Computed values

Task: estimate the one-shot HSE06 on r2SCAN+rVV10 orbitals and geometries result for an isolated slab with 2 metal-atom layers built from bulk P21/c HfO2 in the (111) orientation (adsorbate density 4 H2O/49 Å² on each face) (remark: not checked against measurements; sensitive to the arrangement of H).
Answer: ionisation energy change ΔIE from the bare film (bulk band-edge reference, two-face average) -0.95 eV

Task: estimate the one-shot HSE06 on r2SCAN+rVV10 orbitals and geometries result for a vacuum-separated ZrO2 (101) slab containing 8 cation planes and constructed from the non-centrosymmetric orthorhombic structure (space group Pca2_1) (polar c axis, coverage of 1 H2O per 37 Å² on each face) (remark: not checked against measurements; it may have no barrier to the lower form; sensitive to the arrangement of H; only metastable).
Answer: ionisation energy change ΔIE from the bare film (bulk band-edge reference, two-face average) 0.29 eV

Task: estimate the one-shot HSE06 on r2SCAN+rVV10 orbitals and geometries result for a vacuum-separated Hf0.5Zr0.5O2 (100) slab containing 6 cation planes and constructed from the non-centrosymmetric orthorhombic structure (space group Pca2_1) (polar axis along c, alternating Hf and Zr planes, 2 HF adsorbed per 26 Å² surface cell on each side) (remark: not checked against measurements; sensitive to the arrangement of H).
Answer: ionisation energy change ΔIE from the bare film (bulk band-edge reference, two-face average) -0.30 eV